First-principles data

ωB97M-V//r2SCAN+rVV10 with a CCSD(T) cluster correction predicts that the etch step (*O)2SiF2 + HF(g) → (*O)SiF3 + *OH (HF breaking the Si-O back bond) on hydroxylated α-quartz SiO2(0001) with 9.7 geminal silanols per nm² (1.44 nm² supercell) (remark: r2SCAN+rVV10 missed its lab check on barriers; a higher saddle may lie on the way) has an energy barrier from the adsorbed state of 1.69 eV, a TS energy relative to separated reactants of 1.06 eV and an activation energy of the reverse reaction of 1.13 eV.
r2SCAN+rVV10 gives the reaction Si-H* + SiH3Cl → Si-SiH3* + HCl on H–Si(110) (every top-layer Si singly H-terminated) (surface cell area 1.25 nm²) (remark: this method missed its lab check on barriers) a reaction barrier from the adsorbed state of 2.24 eV and a TS energy relative to separated reactants of 2.03 eV.